Simulation summary

| Compound | Space group | Functional | Remark | Result |
|---|---|---|---|---|
| Ba$_2$RhAgGa | P4/nmm, No. 129 | DFT (r2SCAN) | - | elastic modulus c$_{11}$ 69.6 GPa; elastic modulus c$_{12}$ 31.2 GPa; elastic modulus c$_{13}$ 10.8 GPa; elastic modulus c$_{33}$ 18.1 GPa; elastic modulus c$_{44}$ 6.3 GPa; elastic modulus c$_{66}$ 30.7 GPa |
| BiSn$_5$Te$_4$ | I4/mmm, No. 139 | r²SCAN+rVV10 | - | average QTAIM charge of Bi -0.26 e; average QTAIM charge of Sn 0.59 e; average QTAIM charge of Te -0.67 e |
| BaCr$_2$AsO$_{10}$ | P$\bar{1}$, No. 2 | r²SCAN shifted to the HSE06 gap | - | RI at 589 nm (40° from the c axis) 1.90; n(589 nm) at 42° from the a axis 2.08; refractive index for 589 nm light polarised at an angle of 39° to the b-axis 2.11 |
| Sr$_2$InRuO$_6$ | Fm$\bar{3}$m, No. 225 | r²SCAN shifted to the HSE06 gap | - | n(0) 2.23; optical permittivity ε$_{opt}$ 4.96; real refractive index (589 nm) 2.36; absorption threshold for vertical transitions at α = 1 μm⁻¹ 3.04 eV; calculated absorption onset relative to the band gap 0.54 eV; absorption threshold for vertical transitions at α = 10 μm⁻¹ 3.13 eV |
| Ba$_3$SmRu$_2$O$_9$ | P6$_3$/mmc, No. 194 | r²SCAN shifted to the HSE06 gap | - | refractive index at 589 nm (E ⊥ c) 2.24; RI at 589 nm (along c) 2.78 |
| Gd$_3$AcV$_4$O$_{16}$ | C222, No. 21 | DFT (r2SCAN) | - | heat of formation -3.25 eV/atom |
| MnRh$_4$Ge$_2$ | R$\bar{3}$m, No. 166 | r²SCAN with spin–orbit coupling | - | magnetocrystalline anisotropy coefficient 0.41 MJ/m³; magnetocrystalline anisotropy energy 0.26 meV per magnetic atom |
| Co$_2$GaGe | P4/mmm, No. 123 | DFT (r2SCAN) | metallic, and in good metals electrons carry most of the heat | bulk/shear modulus ratio 3.33; longitudinal acoustic velocity 5.28 km/s; transverse sound velocity 2.44 km/s; Debye velocity 2.75 km/s; Debye temperature θ$_D$ 360 K; theoretical minimum κ$_L$ 1.1 W/m·K |
| C$_8$H$_{20}$I$_4$N$_2$Pb | P2$_1$/c, No. 14 | r²SCAN+rVV10 | - | electric field gradient V$_{zz}$ at N 1.28 ×10²¹ V/m²; quadrupole asymmetry parameter for nitrogen 0.34; magnitude of e²qQ/h at the N site 0.634 MHz; highest zero-field quadrupole resonance frequency of the N nuclei 0.529 MHz; electric field gradient V$_{zz}$ at Pb -7.85 ×10²¹ V/m²; quadrupole asymmetry parameter for lead 0.21 |
| BeMnSi$_2$O$_6$ | C2/c, No. 15 | r²SCAN+U | - | hole effective mass m$_h$* at 3° from [001] 9.7 m0 |
| Mg$_{11}$In$_{13}$ | Cmmm, No. 65 | DFT (r2SCAN) | - | heat of formation -0.12 eV/atom |
| RbAg$_2$MnBr$_6$ | P1, No. 1 | hybrid DFT (HSE06) | - | max abs(m) in Mn atomic spheres 4.48 Bohr magnetons; max abs(m) in Ag atomic spheres 0.17 Bohr magnetons; max abs(m) in Br atomic spheres 0.12 Bohr magnetons |
| BaIrZn$_3$ | P4/nmm, No. 129 | DFT (r2SCAN) | - | Im ε$_{inter}$ at ħω = 3 eV 8.0; Im ε$_{inter}$ at ħω = 5 eV 8.2 |
| Cr8P5 | Amm2 | DFT (r2SCAN) | - | shear modulus 68.1 GPa; Young's modulus 162 GPa; Poisson coefficient 0.19; ρ 5.35 g/cc; hydrostatic bulk modulus 86.3 GPa; A$_U$ 0.16 |
| LiMnAs$_2$O$_7$ | P1, No. 1 | r²SCAN+U shifted to the HSE06 gap | - | n(0) 1.85; optical permittivity ε$_{opt}$ 3.44; real refractive index (589 nm) 1.90; optical birefringence (λ → ∞) 0.105; birefringence at 589 nm 0.140; Abbe coefficient 21 |
| MnP2S8 | P-1 | r²SCAN+rVV10 | - | max. atomic-sphere spin moment m$_s$ 3.01 Bohr magnetons |